Simulation summary

Ba interstitial in hydrogenated amorphous silicon carbonitride (a-SiCN:H, 39 at.% H), charge state 0, averaged over the lowest-energy site in each cell
functional: DD-PBE0 on r²SCAN geometries
remark: not checked against measurements; the glass is a bond-switching model
solution energy relative to an isolated Ba atom: -2.67 eV

Ta atom inserted into amorphous WN, relaxation started from the biggest holes in the network, averaged over sites
functional: r²SCAN
remark: not checked against measurements; a learned potential made the glass
incorporation energy with respect to bulk Ta: -1.13 eV

phosphosilicate glass (P/Si molar ratio 0.125, simulated as Si₃₂P₄O₇₄), one triplet O2 molecule, most favorable site in one cell, center to nearest glass atom 3.09 Å before insertion, shortest contact after insertion 3.09 Å for O–O
functional: r²SCAN on r²SCAN+rVV10 geometries
remark: not checked against measurements; the glass is a bond-switching model; the search can miss sites where the gas takes an electron or reacts
solution energy (relative to the free gas, negative if bound): -0.10 eV

H₁₂Si₁₀₈ model of a-Si:H with 10% H, one N2 molecule, most stable location in one simulation box, center-to-nearest-atom distance in undisturbed glass: 2.61 Å, shortest contact: N···H 2.57 Å
functional: rev-vdW-DF2 on r²SCAN+rVV10 geometries
remark: not checked against measurements; a learned potential made the glass; for the intact gas, which may also react with the glass
solution energy (relative to the free gas, negative if bound): -0.27 eV

zirconium nitride [Fm-3m, #225], copper in an interstitial position (Cuᵢ)
functional: r²SCAN
remark: not checked against measurements; it pushes an atom of N off its site
E_sol(Cu) vs. bulk Cu: 7.12 eV

Si₂₈B₂₄N₅₄C₈H₁₀ model of amorphous SiBCN with 8 at.% hydrogen, one H2 molecule, most stable location in one simulation box, center-to-nearest-atom distance in undisturbed glass: 3.01 Å, shortest contact: H···N 2.64 Å
functional: r²SCAN+rVV10
remark: not checked against measurements; the glass is a bond-switching model; for the intact gas, which may also react with the glass
solution energy (relative to the free gas, negative if bound): -0.19 eV
zero-point energy correction to the solution energy: 0.07 eV

densified non-crystalline SiO₂, one Ar atom, most stable location in one simulation box, center-to-nearest-atom distance in undisturbed glass: 2.43 Å, shortest contact: Ar···O 2.75 Å
functional: r²SCAN+rVV10
remark: not checked against measurements; the glass is a bond-switching model
solution energy (relative to the free gas, negative if bound): 0.26 eV
zero-point energy correction to the solution energy: 0.02 eV

Fe [Im-3m], interstitial N, ferromagnetic, most stable site, N next to 6 Fe, N taken from N2 gas
functional: r²SCAN on rescaled RPBE geometries
remark: the same calculation in RPBE missed its lab check on heats of solution; this functional tends to overestimate metals' moments
solution energy E_sol excluding zero-point energy: -0.31 eV
ZPE-corrected solution energy (ZPE from RPBE): -0.29 eV

ditantalum nitride [P-31m, #162], silicon in an interstitial position (Siᵢ)
functional: RPBE on r²SCAN geometries
remark: not checked against measurements; it pushes an atom of N off its site
E_sol(Si) vs. bulk Si: 4.20 eV

titanium carbide [Fm-3m, #225], bound B–vacancy pair, with the vacancy on the Ti site,, B next to 4 C, host C displaced off the lattice sites, including the vacancy's formation, B taken from α-rhombohedral B, removed Ti referred to the pure element
functional: PBEsol on rescaled r²SCAN geometries
remark: not checked against measurements
solution energy E_sol excluding zero-point energy: 4.93 eV

ruthenium dioxide [P4₂/mnm, #136], bound H–vacancy pair, with the vacancy on the Ru site,, hydrogen absorbed from gaseous H₂ at a site bordered by 1 O, counting the cost of creating the vacancy by moving one Ru to its elemental phase
functional: RPBE on rescaled r²SCAN geometries
remark: not checked against measurements; run without spin, though r2SCAN would give the crystal moments; it has a very soft mode at the vacancy, so its vibrations are rough
heat of solution with the ZPE correction calculated in r2SCAN: 1.40 eV

dititanium nitride [P4₂/mnm, #136], copper in an interstitial position (Cuᵢ)
functional: PBEsol on r²SCAN geometries
remark: not checked against measurements
E_sol(Cu) vs. bulk Cu: 3.28 eV

Mg_i in Si-rich a-SiN:H with 13 at.% H, q = +1 e, Fermi level in mid-gap, arithmetic mean over the global-minimum sites of the cells
functional: HSE06 on r²SCAN geometries
remark: not checked against measurements; the glass is a bond-switching model; charge or spin leaves the guest in some cells; the glass settled further in some cells; the guest binds to a flaw of the glass in some cells
solution energy relative to an isolated Mg atom: -0.33 eV

porous OSG (SiCOH) with CH3/Si = 2/3 (Si₂₇C₁₈O₄₅H₅₄ cell), one CH4 molecule, at one cell's lowest site, centred 2.9 Å from the nearest atom of the undisturbed glass, closest contacts H to H 2.53 Å and H to H 2.56 Å
functional: r²SCAN+rVV10
remark: not checked against measurements; the glass is a bond-switching model
solution energy (relative to the free gas, negative if bound): -0.26 eV
zero-point energy correction to the solution energy: 0.03 eV

nickel monoaluminide [Pm-3m, #221], sodium substituting for aluminum (Na_Al)
functional: PBEsol on r²SCAN geometries
remark: not checked against measurements
solution energy of Na relative to bulk Na and bulk Al: 3.04 eV

TiAlN₂ [I4₁/amd, #141], zinc in an interstitial position (Znᵢ), ordered alloy
functional: r²SCAN
remark: not checked against measurements
E_sol(Zn) vs. bulk Zn: 9.72 eV

extra Al atom in organosilicate glass (SiCOH) with CH₂ as a quarter of its bridges, q = +2 e, Fermi level in mid-gap, arithmetic mean over the global-minimum sites of the cells
functional: PBEsol on r²SCAN geometries
remark: not checked against measurements; the glass is a bond-switching model
incorporation energy with respect to bulk Al: 4.18 eV
solution energy relative to an isolated Al atom: 0.37 eV

vitreous Si₄O₅N₂, one NH3 molecule, most stable location in one simulation box, center-to-nearest-atom distance in undisturbed glass: 2.43 Å, shortest contact: N···Si 1.84 Å
functional: PBE0-D3(BJ) on r²SCAN+rVV10 geometries
remark: not checked against measurements; a learned potential made the glass; bonds of the glass change
solution energy (relative to the free gas, negative if bound): -2.00 eV

an extra Rh atom in amorphous WSi2, relaxed from the largest voids, mean over sites
functional: RPBE on r²SCAN geometries
remark: not checked against measurements; a learned potential made the glass
incorporation energy with respect to bulk Rh: -1.85 eV

vitreous MgSiO₃, one H2 molecule, most stable location in one simulation box, center-to-nearest-atom distance in undisturbed glass: 2.22 Å, shortest contact: H···Mg 2.21 Å
functional: r²SCAN on r²SCAN+rVV10 geometries
remark: not checked against measurements; a learned potential made the glass
solution energy (relative to the free gas, negative if bound): -0.03 eV

an extra Cu atom in fluorosilicate glass (SiOF) with 7% F, charge -1, Fermi level at mid-gap, mean over cells' lowest sites
functional: r²SCAN+rVV10 on r²SCAN geometries
remark: not checked against measurements; the glass is a bond-switching model
incorporation energy with respect to bulk Cu: 4.70 eV
solution energy relative to an isolated Cu atom: 0.57 eV

rhodium aluminide [Pm-3m, #221], oxygen in an interstitial position (Oᵢ), ground-state site, O–Al coordination number 2, oxygen uptake from H₂O with H₂ evolution
functional: RPBE on rescaled r²SCAN geometries
remark: not checked against measurements
solution energy E_sol excluding zero-point energy: 2.89 eV
heat of solution with the ZPE correction calculated in r2SCAN: 2.68 eV

an extra Ru atom in amorphous Ti37Al27C36, relaxed from the largest voids, mean over sites
functional: RPBE on r²SCAN geometries
remark: not checked against measurements; a learned potential made the glass; the glass settled further at some sites
incorporation energy with respect to bulk Ru: -0.87 eV

copper dialuminide [I4/mcm, #140], bound N–vacancy pair, with the vacancy on the Al site,, N with 4 neighboring Al, incl. vacancy formation, μ_N from NH₃ with H₂ released, μ_Al from pure Al
functional: PBEsol on rescaled r²SCAN geometries
remark: not checked against measurements
solution energy E_sol excluding zero-point energy: 1.22 eV
heat of solution with the ZPE correction calculated in r2SCAN: 0.82 eV